Computed values

[r2SCAN] Pd6AgSn in P4/mmm: nearest-neighbour Pd–Pd distance = 2.77 Å, shortest Pd–Sn distance = 2.77 Å, shortest Pd–Ag distance = 2.80 Å
[r2SCAN+rVV10] Na3Ca2PaTe6 in C2/m: shortest Pa–Te distance = 3.01 Å, shortest Ca–Te distance = 3.16 Å, shortest Na–Te distance = 3.18 Å
[r2SCAN] ErLu2N3 in P-3m1: shortest Lu–N distance = 2.38 Å, shortest Er–N distance = 2.40 Å
[r2SCAN] La2Rh3Sn5 in Cmc2_1: shortest Rh–Sn distance = 2.65 Å, shortest La–Rh distance = 2.81 Å, shortest La–Sn distance = 3.25 Å
[r2SCAN+rVV10] BrK8O4 in C2/m: shortest K–O distance = 2.52 Å, shortest K–Br distance = 3.36 Å
[r2SCAN] Au6Mg5Mn in Immm: shortest Mn–Au distance = 2.79 Å, shortest Mg–Au distance = 2.81 Å
[r2SCAN] Mn3Pd12Rh in P4/mmm: shortest Mn–Pd distance = 2.75 Å, nearest-neighbour Pd–Pd distance = 2.75 Å, shortest Rh–Pd distance = 2.75 Å
[r2SCAN] MnNa2Rh2S6 in C2/m: shortest Mn–S distance = 2.36 Å, shortest Rh–S distance = 2.38 Å, shortest Na–S distance = 2.85 Å
[r2SCAN+rVV10] As3CSe3Y8 in R-3m: shortest Y–C distance = 2.57 Å, shortest Y–As distance = 2.81 Å, shortest Y–Se distance = 2.89 Å
[r2SCAN+rVV10] AlCsGeSe3 in Cmcm: shortest Al–Se distance = 2.34 Å, shortest Ge–Se distance = 2.80 Å, shortest Cs–Se distance = 3.63 Å
[r2SCAN] CuIn2Sr8 in C2/m: shortest Sr–Cu distance = 3.36 Å, shortest Sr–In distance = 3.39 Å
[r2SCAN] Cs2BaPb4 in Cmcm: nearest-neighbour Pb–Pb distance = 3.15 Å, shortest Ba–Pb distance = 3.80 Å, shortest Cs–Pb distance = 3.97 Å